Simulation summary

r²SCAN gives Mn substituting for Cu at the coincidence interface of Al-terminated θ-CuAl2(001) with Ta-terminated WC-type TaN(0001) (A = 1.08 nm² per solute, coincidence lattice of 3:15 surface meshes, azimuthal rotation 15°, TaN strained by 0.1% and -3.7%) (remark: not checked against measurements; an idealized interface, with no sites tried inside the TaN; may depend strongly on the coverage; the host has moments that may be an artifact; the conductor would break within itself first; the fracture surfaces are metastable) a free-surface segregation energy from a substitutional site in bulk CuAl2 (negative if bound) (solute on the CuAl2 fracture surface) of -0.66 eV.